Simulation summary

At the RPBE on rescaled r2SCAN geometries level, a free-standing 0.89 nm thick (100) film of tantalum carbide (#225) (4-monolayer film, J ∥ [011], 300 K) (remark: not checked against measurements) shows a Sharvin conductance per unit width with EF shifted by -0.2 eV of 11.0 G₀/nm, a Sharvin conductance per unit width with EF shifted by -0.1 eV of 11.3 G₀/nm, a Sharvin conductance per unit width with EF shifted by +0.1 eV of 11.8 G₀/nm and a Sharvin conductance per unit width with EF shifted by +0.2 eV of 12.0 G₀/nm. At the RPBE on rescaled r2SCAN geometries level, a free-standing 1.91 nm thick (110) film of AlSc (#221) (8-monolayer film, J ∥ [1-10], 300 K) (remark: not checked against measurements) shows a Sharvin conductance per unit width of 9.64 G₀/nm, an area-normalized ballistic conductance of 0.387 ×10¹⁵ S/m², a ballistic G/A as a fraction of the bulk value of 0.998 and a (σ/τ)/(σ/τ)_bulk at equal constant τ of 0.728. At the RPBE on rescaled r2SCAN geometries level, a free-standing 1.17 nm thick (110) film of niobium (#229) (5 atomic layers thick, top surface covered by an ordered nitrogen overlayer at 6.4 atoms nm⁻², T = 300 K, current ∥ [1-1-1]) (remark: not checked against measurements; functionals differ widely on its moments) shows a Sharvin conductance per unit width of 15.5 G₀/nm, an area-normalized ballistic conductance of 1.02 ×10¹⁵ S/m², a ballistic G/A as a fraction of the bulk value of 0.553, a (σ/τ)/(σ/τ)_bulk at equal constant τ of 0.348 and a ballistic conductance ratio G/G_clean (same crystallographic direction) of 0.755. At the PBEsol + non-self-consistent spin-orbit coupling on rescaled r2SCAN geometries level, a free-standing 3.14 nm thick (001) film of iridium monosilicide (#62) (40-atomic-layer slab, both surfaces Si-terminated, unrelaxed spacing of 0.89 Å to the subsurface Ir layer, T = 300 K, transport along [100]) (remark: not checked against measurements) shows a Sharvin conductance per unit width with EF shifted by -0.2 eV of 7.71 G₀/nm, a Sharvin conductance per unit width with EF shifted by -0.1 eV of 6.71 G₀/nm, a Sharvin conductance per unit width with EF shifted by +0.1 eV of 5.63 G₀/nm and a Sharvin conductance per unit width with EF shifted by +0.2 eV of 5.54 G₀/nm. At the PBEsol on rescaled r2SCAN geometries level, a free-standing 1.18 nm thick (111) film of Mo (Im-3m) (13 atomic layers, with 5.8 N atoms/nm² adsorbed in an ordered layer on the top face, 300 K, current along [1-21]) (remark: not checked against measurements) shows a Sharvin conductance per unit width with EF shifted by -0.2 eV of 8.61 G₀/nm, a Sharvin conductance per unit width with EF shifted by -0.1 eV of 8.66 G₀/nm, a Sharvin conductance per unit width with EF shifted by +0.1 eV of 5.81 G₀/nm and a Sharvin conductance per unit width with EF shifted by +0.2 eV of 6.00 G₀/nm. According to PBEsol on rescaled r2SCAN geometries, a free-standing 0.48 nm thick (110) film of hafnium nitride (#225) (3-monolayer film, J ∥ [001], 300 K) (remark: not checked against measurements) has a Sharvin conductance per unit width with EF shifted by -0.2 eV of 3.03 G₀/nm, a Sharvin conductance per unit width with EF shifted by -0.1 eV of 3.44 G₀/nm, a Sharvin conductance per unit width with EF shifted by +0.1 eV of 4.17 G₀/nm and a Sharvin conductance per unit width with EF shifted by +0.2 eV of 4.33 G₀/nm. According to r2SCAN on rescaled PBEsol geometries, a free-standing 1.13 nm thick (111) film of platinum (#225) (5 atomic layers thick, top surface covered by an ordered fluorine overlayer at 7.5 atoms nm⁻², T = 300 K, current ∥ [10-1]) (remark: not checked against measurements) has a Sharvin conductance per unit width with EF shifted by -0.2 eV of 21.7 G₀/nm, a Sharvin conductance per unit width with EF shifted by -0.1 eV of 21.7 G₀/nm, a Sharvin conductance per unit width with EF shifted by +0.1 eV of 17.0 G₀/nm and a Sharvin conductance per unit width with EF shifted by +0.2 eV of 14.5 G₀/nm. According to PBEsol on rescaled r2SCAN geometries, a free-standing 1.1 nm thick (0001) film of niobium disilicide (#180) (5-monolayer film, J ∥ [10-10], 300 K) (remark: not checked against measurements) has a Sharvin conductance per unit width of 7.72 G₀/nm, an area-normalized ballistic conductance of 0.547 ×10¹⁵ S/m², a ballistic G/A as a fraction of the bulk value of 1.57 and a (σ/τ)/(σ/τ)_bulk at equal constant τ of 1.05. According to DFT-r2SCAN, a free-standing 1.88 nm thick (101) film of HfAl3 (#139) (Al3Ti-type (D022), 21 atomic planes, Al termination on both sides, truncated 0.90 Å above the next Al layer, 300 K, transport direction [1-1-1]) (remark: not checked against measurements; partly reconstructed from the ideal cut) has a Sharvin conductance per unit width of 9.00 G₀/nm, an area-normalized ballistic conductance of 0.371 ×10¹⁵ S/m², a ballistic G/A as a fraction of the bulk value of 0.764 and a (σ/τ)/(σ/τ)_bulk at equal constant τ of 0.611. At the DFT-r2SCAN level, a free-standing 1.12 nm thick (110) film of tungsten (#229) (5 atomic layers thick, top surface covered by an ordered hydrogen overlayer at 7 atoms nm⁻², T = 300 K, current ∥ [1-1-1]) (remark: not checked against measurements) shows a Sharvin conductance per unit width with EF shifted by -0.2 eV of 12.6 G₀/nm, a Sharvin conductance per unit width with EF shifted by -0.1 eV of 14.0 G₀/nm, a Sharvin conductance per unit width with EF shifted by +0.1 eV of 15.1 G₀/nm and a Sharvin conductance per unit width with EF shifted by +0.2 eV of 15.9 G₀/nm. According to DFT-r2SCAN, a free-standing 0.57 nm thick (001) film of TaP (I41md) (4 atomic layers, unlike faces with the top one Ta-terminated, with 9 O atoms/nm² adsorbed in an ordered layer on the top face, 300 K, current along the more conductive in-plane <100> axis) (remark: not checked against measurements) has a Sharvin conductance per unit width of 3.89 G₀/nm, an area-normalized ballistic conductance of 0.529 ×10¹⁵ S/m², a ballistic G/A as a fraction of the bulk value of 10.4 and a (σ/τ)/(σ/τ)_bulk at equal constant τ of 10.5. At the RPBE on rescaled PBEsol geometries level, a free-standing 3.96 nm thick (0001) film of cobalt (#194) (20-monolayer film, J ∥ [1-100], 300 K) (remark: not checked against measurements) shows a Sharvin conductance per unit width of 54.0 G₀/nm, an area-normalized ballistic conductance of 1.03 ×10¹⁵ S/m², a ballistic G/A as a fraction of the bulk value of 0.996, a (σ/τ)/(σ/τ)_bulk at equal constant τ of 1.00 and a majority-spin fraction of the ballistic conductance of 44 %. According to PBEsol + non-self-consistent spin-orbit coupling on rescaled r2SCAN geometries, a free-standing 1.31 nm thick (0001) film of tantalum disilicide (#180) (6-monolayer film, J ∥ [11-20], 300 K) (remark: not checked against measurements) has a Sharvin conductance per unit width of 8.41 G₀/nm, an area-normalized ballistic conductance of 0.498 ×10¹⁵ S/m², a ballistic G/A as a fraction of the bulk value of 1.34 and a (σ/τ)/(σ/τ)_bulk at equal constant τ of 0.979. According to DFT-r2SCAN, a free-standing 2.33 nm thick (110) film of AlOs (#221) (11-monolayer film, J ∥ [1-10], 300 K) (remark: not checked against measurements) has a Sharvin conductance per unit width of 28.4 G₀/nm, an area-normalized ballistic conductance of 0.944 ×10¹⁵ S/m², a ballistic G/A as a fraction of the bulk value of 0.695 and a (σ/τ)/(σ/τ)_bulk at equal constant τ of 0.529. According to RPBE on rescaled r2SCAN geometries, a free-standing 1.75 nm thick (100) film of cobalt monosilicide (#198) (thickness: 32 atomic layers, both terminations: Co/Si, cut 0.87 Å above the next Co/Si layer, top-face adsorbate: N (ordered, 5.2 atoms/nm²), T: 300 K, current: in-plane <100> axis of lower conductance) (remark: not checked against measurements; functionals differ widely on its moments) has a Sharvin conductance per unit width of 3.32 G₀/nm, an area-normalized ballistic conductance of 0.145 ×10¹⁵ S/m², a ballistic G/A as a fraction of the bulk value of 1.92, a (σ/τ)/(σ/τ)_bulk at equal constant τ of 1.48, a majority-spin fraction of the ballistic conductance of 53 % and a ballistic conductance ratio G/G_clean (same crystallographic direction) of 0.802. According to PBEsol on rescaled r2SCAN geometries, a free-standing 1.32 nm thick (100) film of TaN (Fm-3m) (6 atomic layers, 300 K, current along [011]) (remark: not checked against measurements) has a Sharvin conductance per unit width of 21.2 G₀/nm, an area-normalized ballistic conductance of 1.25 ×10¹⁵ S/m², a ballistic G/A as a fraction of the bulk value of 0.751 and a (σ/τ)/(σ/τ)_bulk at equal constant τ of 0.597. According to DFT-r2SCAN, a free-standing 0.46 nm thick (010) film of rhodium silicide (#62) (3-monolayer film, J ∥ [001], 300 K) (remark: not checked against measurements; magnetic here, unlike the bulk, perhaps spuriously; functionals differ widely on its moments) has a Sharvin conductance per unit width with EF shifted by -0.2 eV of 3.58 G₀/nm, a Sharvin conductance per unit width with EF shifted by -0.1 eV of 3.18 G₀/nm, a Sharvin conductance per unit width with EF shifted by +0.1 eV of 3.04 G₀/nm and a Sharvin conductance per unit width with EF shifted by +0.2 eV of 2.59 G₀/nm. At the DFT-r2SCAN level, a free-standing 1.19 nm thick (111) film of gold (#225) (5 atomic layers thick, top surface covered by an ordered nitrogen overlayer at 6.8 atoms nm⁻², T = 300 K, current ∥ [10-1]) (remark: not checked against measurements; the adsorbed layer is unstable against desorbing as molecules) shows a Sharvin conductance per unit width with EF shifted by -0.2 eV of 8.37 G₀/nm, a Sharvin conductance per unit width with EF shifted by -0.1 eV of 8.24 G₀/nm, a Sharvin conductance per unit width with EF shifted by +0.1 eV of 8.13 G₀/nm and a Sharvin conductance per unit width with EF shifted by +0.2 eV of 8.04 G₀/nm. According to DFT-r2SCAN, a free-standing 0.2 nm thick (100) film of Nb3Al (Pm-3n) (1 atomic layer, both faces Al/Nb-terminated, 300 K, current along the less conductive in-plane <100> axis) (remark: not checked against measurements; magnetic here, unlike the bulk, perhaps spuriously; functionals differ widely on its moments; another spin state competes) has a Sharvin conductance per unit width of 2.09 G₀/nm, an area-normalized ballistic conductance of 0.831 ×10¹⁵ S/m², a ballistic G/A as a fraction of the bulk value of 0.862, a (σ/τ)/(σ/τ)_bulk at equal constant τ of 2.08 and a majority-spin fraction of the ballistic conductance of 90 %. According to DFT-r2SCAN, a free-standing 1.06 nm thick (01-12) film of Al3Pt2 (#164) (15-monolayer film, J ∥ [01-1-1], 300 K) (remark: not checked against measurements) has a Sharvin conductance per unit width with EF shifted by -0.2 eV of 4.90 G₀/nm, a Sharvin conductance per unit width with EF shifted by -0.1 eV of 3.69 G₀/nm, a Sharvin conductance per unit width with EF shifted by +0.1 eV of 3.69 G₀/nm and a Sharvin conductance per unit width with EF shifted by +0.2 eV of 3.98 G₀/nm. At the PBEsol on rescaled r2SCAN geometries level, a free-standing 0.71 nm thick (111) film of silver (#225) (3 atomic layers thick, top surface covered by an ordered nitrogen overlayer at 6.9 atoms nm⁻², T = 300 K, current ∥ [1-21]) (remark: not checked against measurements) shows a Sharvin conductance per unit width with EF shifted by -0.2 eV of 5.22 G₀/nm, a Sharvin conductance per unit width with EF shifted by -0.1 eV of 5.49 G₀/nm, a Sharvin conductance per unit width with EF shifted by +0.1 eV of 3.45 G₀/nm and a Sharvin conductance per unit width with EF shifted by +0.2 eV of 3.43 G₀/nm. According to PBEsol on rescaled r2SCAN geometries, a free-standing 1.27 nm thick (101) film of Al3Os2 (#139) (21 atomic planes, both surfaces truncated at the Al plane 0.59 Å above the next Al plane, current in the [010] direction at 300 K) (remark: not checked against measurements; functionals differ widely on its moments) has a Sharvin conductance per unit width with EF shifted by -0.2 eV of 7.75 G₀/nm, a Sharvin conductance per unit width with EF shifted by -0.1 eV of 9.65 G₀/nm, a Sharvin conductance per unit width with EF shifted by +0.1 eV of 8.01 G₀/nm and a Sharvin conductance per unit width with EF shifted by +0.2 eV of 6.39 G₀/nm. According to PBEsol on rescaled r2SCAN geometries, a free-standing 3.06 nm thick (100) film of ruthenium monosilicide (#221) (conduction along [011] at 300 K, 21 layers of atoms, each face ending in silicon) (remark: not checked against measurements) has a Sharvin conductance per unit width with EF shifted by -0.2 eV of 21.4 G₀/nm, a Sharvin conductance per unit width with EF shifted by -0.1 eV of 20.1 G₀/nm, a Sharvin conductance per unit width with EF shifted by +0.1 eV of 17.9 G₀/nm and a Sharvin conductance per unit width with EF shifted by +0.2 eV of 17.4 G₀/nm. According to DFT-r2SCAN, a free-standing 0.45 nm thick (10-11) film of titanium (#194) (4-atomic-layer slab, Ti termination on both sides, each cut 0.37 Å above the adjacent layer, 300 K, current ∥ [11-2-3]) (remark: not checked against measurements; magnetic here, unlike the bulk, perhaps spuriously; very sensitive to the Fermi level) has a Sharvin conductance per unit width of 0.596 G₀/nm, an area-normalized ballistic conductance of 0.104 ×10¹⁵ S/m², a ballistic G/A as a fraction of the bulk value of 0.155, a (σ/τ)/(σ/τ)_bulk at equal constant τ of 0.209 and a fraction of the ballistic conductance carried by the more conductive spin channel of 50 %.